formula & symmetry & case & functional & remark & ⁸⁷Sr quadrupolar coupling constant C$_Q$ [MHz] & spin density integrated over the atom's Voronoi cell [electrons] \\
\hline
tetragonal strontium titanate & No. 140 & Sr monovacancy, charge -1, spin 1/2, about C1 symmetry, nucleus: Sr with 12 O at 2.62 to 2.87 Å, 2.72 Å from the atom with the most spin & PBEsol on HSE06 geometries & this charge is never the stable one; some of the distortion may be the host's own & 5.59 & -0.003 \\